Experimentally, KCl (Fm-3m) has a cohesive energy of 3.21 eV per atom.
Task: estimate the AFQMC result for KCl (Cmcm).
Answer: atomization energy per atom 3.285 eV per atom

Q: What does AFQMC give for PbClBr (P3m1)?
A: The atomization energy per atom is 3.151 eV per atom.

Q: What does AFQMC give for chalcopyrite BeCN2?
A: The atomization energy per atom is 5.665 eV per atom.

Task: estimate the AFQMC result for AgBGeO4 (I-4).
Answer: atomization energy per atom 5.118 eV per atom

Q: What does AFQMC give for rubidium potassium mercury selenide (RbKHgSe) (I-4m2)?
A: The atomization energy per atom is 2.091 eV per atom.

Q: What does AFQMC give for antiferroelectric KCN?
A: The atomization energy per atom is 4.831 eV per atom.

Q: What does AFQMC give for InAlPAs (Pmm2)?
A: The atomization energy per atom is 3.647 eV per atom.

Task: estimate the AFQMC result for aluminum tin telluride (Al2SnTe) (I-42d).
Answer: atomization energy per atom 3.418 eV per atom

Task: estimate the AFQMC result for CsSiO6I (P312).
Answer: atomization energy per atom 4.094 eV per atom

Experiment gives CaO (Fm-3m) a cohesive energy of 254 kcal/mol.
Q: What does AFQMC give for calcium oxide (CaO)?
A: The atomization energy per atom is 5.514 eV per atom.

Task: estimate the AFQMC result for KLi2PO3S (Cm).
Answer: atomization energy per atom 4.539 eV per atom

Task: estimate the AFQMC result for Sr2SbAsH2 (Pm).
Answer: atomization energy per atom 3.032 eV per atom

Q: What does AFQMC give for NaSbTe2 (R-3m)?
A: The atomization energy per atom is 2.707 eV per atom.

Q: What does AFQMC give for CaB2C2 (I4/mcm)?
A: The atomization energy per atom is 6.159 eV per atom.

Q: What does AFQMC give for CsGaPH (P3m1)?
A: The atomization energy per atom is 2.858 eV per atom.

Q: What does AFQMC give for KBiSTe (R3m)?
A: The atomization energy per atom is 3.021 eV per atom.

Q: What does AFQMC give for BeCdSeTe (Pmm2)?
A: The atomization energy per atom is 3.005 eV per atom.

Q: What does AFQMC give for SrSiF6 (R-3)?
A: The atomization energy per atom is 5.217 eV per atom.

Task: estimate the AFQMC result for strontium calcium oxide (SrCa2O3) (Immm).
Answer: atomization energy per atom 5.182 eV per atom

In experiments on CdS (P63mc), the cohesive energy is 132 kcal/mol.
Task: estimate the AFQMC result for zinc-blende CdS.
Answer: atomization energy per atom 2.855 eV per atom

Q: What does AFQMC give for BiSO (I4/mmm)?
A: The atomization energy per atom is 3.689 eV per atom.

Task: estimate the AFQMC result for rubidium lithium zinc selenide (RbLiZnSe2) (I-4m2).
Answer: atomization energy per atom 3.079 eV per atom

Q: What does AFQMC give for SbTeBr (P21/m)?
A: The atomization energy per atom is 2.566 eV per atom.

Task: estimate the AFQMC result for Mg2NCl (R-3m).
Answer: atomization energy per atom 3.755 eV per atom